Simulation summary

crystal & case & method & remark & result \\
\hline
the reaction AlH(acac)* → AlH* + acac* on Ir(111) & acac: acetylacetonate & r2SCAN+rVV10//rev-vdW-DF2 & this method puts whole depositions too far uphill & reaction energy (each species adsorbed separately) 1.62 eV \\
methylated a-SiO$_{2}$ (SiOCH model) with 2.8 Si-CH$_{3}$ and 1.4 OH per nm² & reaction pyrrole → NC4H4* + H* (by N-H scission, opening one of the surface's Si-O bonds), 1.45 nm² supercell & optB88-vdW//r2SCAN+rVV10 & not checked against measurements; one patch of a glass that a learned potential made; the slab may have a lower form & reaction energy (from the separated reactants to the adsorbed products) 1.00 eV \\
clean (111) surface of copper & reaction Ru(tmm)(CO)3 → Ru(tmm)(CO)2* + CO* (Ru(tmm)(CO)3 = tricarbonyl(trimethylenemethane)ruthenium) at a full inhibitor layer of diethyl sulfide (bound by Et2S → C4H9S* + ½ H2; 2.7 per nm²), 1.48 nm² supercell & rev-vdW-DF2//r2SCAN+rVV10 & not checked against measurements; the inhibitors move aside, over an unknown barrier & reaction energy (from the separated reactants to the adsorbed products) 0.79 eV \\
the reaction Ru(PhEt)(chd)* + O* → Ru(cyclo[CH2CHCHCHCHCH])(PhEt)* + OH* on Ru(0001) & PhEt: ethylbenzene, chd: 1,3-cyclohexadiene & optB88-vdW//rev-vdW-DF2 & this method puts whole depositions too far uphill & reaction energy (each species adsorbed separately) -1.26 eV \\
the reaction Ti(NH)F3* → Ti(HF)NF2* on N/Ti-terminated TiN(100) & - & RPBE//rev-vdW-DF2 & this method puts whole depositions too far uphill; a bond is so stretched that an adsorbate may be little more than its pieces & reaction energy (each species adsorbed separately) 2.13 eV \\
decomposition of surface-bound HCOOH to surface-bound COOH and H on Mo(110) with 10.7 coadsorbed F atoms per nm² & surface cell area 1.12 nm² & RPBE//rev-vdW-DF2 & not checked against measurements; the layer rearranges into a higher form than its reference, and a lower one may exist; the layer has a lower arrangement that the search missed & reaction energy (each species adsorbed separately) -0.78 eV \\
the reaction TiI4* → TiI3* + I* on Si/Ti-terminated C54-TiSi2(131) (axes a < b < c) & - & optB88-vdW//rev-vdW-DF2 & this method puts whole depositions too far uphill & reaction energy (each species adsorbed separately) -0.66 eV \\
RuAl(110) with 1.0 F per nm² on its terrace & etch step *AlF + *F → AlF2(g) (the Al is an adatom, and takes F from the terrace), 1.00 nm² surface cell & RPBE//r2SCAN+rVV10 & not checked against measurements; its electronic state is in doubt; r2SCAN+rVV10's magnetism here may be an artefact & reaction energy (to the adsorbed products, before desorption) -0.53 eV \\
a-Si$_{3}$N$_{4}$ with 4.3 NH$_{2}$/nm² and 4.3 NH/nm² & reaction [C5HF6O2]* + RuO4 → [C5HF6O2]O2RuO2* at a full inhibitor layer of hexafluoroacetylacetone (enol) (bound by Hhfac + NH2* → C5HO2F6* + NH3; 1.7 per nm²), 1.16 nm² supercell & HSE06-D3(BJ)//r2SCAN+rVV10 & not checked against measurements; its edge-sharing tetrahedra may be unusually reactive; its electronic state is in doubt; one patch of a glass that a learned potential made; the slab has a lower form & reaction energy (from the separated reactants to the adsorbed products) -1.84 eV \\
the reaction Co(Cp)* + O* → Co(cyclo[CCHCHCHCH])* + OH* on Co(0001) & - & RPBE//rev-vdW-DF2 & this method puts whole depositions too far uphill & reaction energy (each species adsorbed separately) 1.08 eV \\
splitting of chemisorbed CH$_{2}$C into adsorbed CHC and a hydrogen adatom on Si-terminated CoSi$_{2}$(111) & - & r2SCAN+rVV10//rev-vdW-DF2 & not checked against measurements & reaction energy (each species adsorbed separately) -0.08 eV \\
dissociation of Al(CH$_{3}$CH(CH$_{2}$)CH$_{3}$)2F* into Al(CH$_{3}$CH(CH$_{2}$)CH$_{3}$)F* and CH$_{3}$CH(CH$_{2}$)CH$_{3}$* on Al-terminated γ-TiAl(110) & - & rev-vdW-DF2 & this method puts whole depositions too far uphill & reaction energy (each species adsorbed separately) 0.00 eV \\